| Formula | Space group | Case | Theory | Remark | Top optical phonon [cm⁻¹] | experiment |
|---|---|---|---|---|---|---|
| molybdic oxide-II | P2₁/m, No. 11 | +0.8% uniaxial strain along [010] | r²SCAN+rVV10 | without LO-TO splitting | 1047 | unstrained MoO3 (α, orthorhombic, Pnma): highest zone-centre phonon 995 cm⁻¹ (powder, Raman-active modes only, Raman scattering) |
| Ga4Sn3Pb | I-42m | - | MACE-MPA-0 (machine-learned potential) | without LO-TO splitting | 144 | - |
| Sn₄AlInN₂ | P6̄m2, No. 187 | - | PET-OMAD-S (machine-learned potential) | without LO-TO splitting | 214 | - |
| NbMoRu₂ | P4/mmm, No. 123 | +0.75% biaxial strain in the (100) plane | PET-OMAD-S (machine-learned potential) | without LO-TO splitting | 209 | - |
| ZrNBr | Pmmn | - | PBE+D3(BJ) | without LO-TO splitting | 644 | - |
| ordered W₀.₅Mo₀.₅Te₂ | P6̄m2, No. 187 | at 6 GPa | r²SCAN+rVV10 | without LO-TO splitting | 302 | - |
| L10 NiFe | P4/mmm | +3% uniaxial strain along [001], other dimensions held | PBEsol | without LO-TO splitting | 274 | - |
| VWO5 | Pmn21 | - | SevenNet-l3i5 (machine-learned potential) | without LO-TO splitting | 843 | - |
| NbV₃Si₃Ge | Pm, No. 6 | - | PET-OMat-S (machine-learned potential) | without LO-TO splitting | 409 | - |
| MgZnSe2 | R3m | +3% uniaxial strain along [0001], other dimensions held | PBEsol | without LO-TO splitting | 277 | - |
| ZnCdFe₄O₈ | F4̄3m, No. 216 | - | MACE-MPA-0 (machine-learned potential) | not the ground state; without LO-TO splitting | 614 | - |
| HfMoTi₂O₈ | Cmm2, No. 35 | - | SevenNet-0 (machine-learned potential) | without LO-TO splitting | 732 | - |